{"compound": "NaMgSb", "space_group": "Pnma", "method": "a calculation of effective masses (r²SCAN on HSE06+D3's structure, without spin-orbit coupling)", "hole mass in the lightest direction [mₑ]": 0.22, "hole mass in the heaviest direction [mₑ]": 2.75, "holes' distance to the next band at their edge [eV]": 0.19, "electrons' least distance to the next band, among the states near their edge [eV]": 0.00, "holes' least distance to the next band, among the states near their edge [eV]": 0.09, "mean mass of the heavier carrier in r2SCAN [mₑ]": 0.51}
{"compound": "rhombohedral silver bismuth disulfide", "space_group": "R-3m", "method": "a calculation of effective masses (r²SCAN on HSE06's structure, without spin-orbit coupling)", "hole mass in the lightest direction [mₑ]": 0.328, "hole mass in the heaviest direction [mₑ]": 0.403, "holes' distance to the next band at their edge [eV]": 0.69}
{"compound": "tetragonal SnNa6O5", "space_group": "I4mm", "method": "a calculation of effective masses (r²SCAN on HSE06's structure, without spin-orbit coupling)", "hole mass in the lightest direction [mₑ]": 3.32, "hole mass in the heaviest direction [mₑ]": 9.75, "holes' distance to the next band at their edge [eV]": 0.57, "electrons' least distance to the next band, among the states near their edge [eV]": 3.93, "holes' least distance to the next band, among the states near their edge [eV]": 0.41, "distance from the electrons' edge to the other spin's [eV]": 0.00}
{"compound": "monoclinic ZnGeSiO5", "space_group": "C2/c", "method": "a calculation of effective masses (r²SCAN on HSE06's structure, without spin-orbit coupling)", "hole mass in the lightest direction [mₑ]": 1.43, "hole mass in the heaviest direction [mₑ]": 4.70, "holes' distance to the next band at their edge [eV]": 0.73, "electrons' least distance to the next band, among the states near their edge [eV]": 2.06, "holes' least distance to the next band, among the states near their edge [eV]": 0.25}